Computed values

We ran DFT-r2SCAN on Mg in place of Cu at a Σ5 symmetric tilt grain boundary in FCC Cu (boundary plane (310), tilt axis [001]) (one Mg atom per 0.20 nm² of boundary, pulled along its normal at 0 K with the lateral lattice held, 40-site bicrystal 3.6 Å across at its narrowest with boundaries 12 Å apart, strain counted from the clean bicrystal's length) and found that its length of the most elongated Cu–Cu bond at 0% strain is 2.40 Å and its largest interstitial hole radius at 0% strain, measured to the nearest atom centre is 2.0 Å.
We ran DFT-r2SCAN on CuZn [No. 221] (in tension along [100], other stresses relaxed) and found that its length of the most stretched Cu–Cu bond at 0% tensile strain is 2.919 Å, its length of the most stretched Cu–Cu bond at 1% tensile strain is 2.948 Å, its length of the most stretched Cu–Cu bond at 2.5% tensile strain is 2.992 Å, its length of the most stretched Cu–Cu bond at 3.1% tensile strain is 3.010 Å, its length of the most stretched Cu–Cu bond at 3.8% tensile strain is 3.029 Å and its length of the most stretched Cu–Cu bond at 4.4% tensile strain is 3.047 Å.